Simulation summary

[DFT-r2SCAN] Cu-site Mo in amorphous Cu50Zr50, site average (remark: not checked against measurements; a learned potential made the glass; some hops end in hardly any well; only 2 sites gave a value; sites were chosen for an easy hop of the host's atom): barrier to hop into a neighbouring Cu vacancy = 0.93 eV
[PBEsol on r2SCAN geometries] Ru on Cu's site in amorphous Cu50Zr50, mean over sites (remark: not checked against measurements; a learned potential made the glass; some hops end in hardly any well; only 2 sites gave a value; sites were chosen for an easy hop of the host's atom): barrier to hop into a neighbouring Cu vacancy = 1.16 eV